When a Sb_Si center in BeAg2SiS4 [I-4] (substitution level 1/5) is calculated with r2SCAN+D3(BJ), the net spin moment of the cell is 1 μB and the largest spin moment on one atom is 0.129 μB.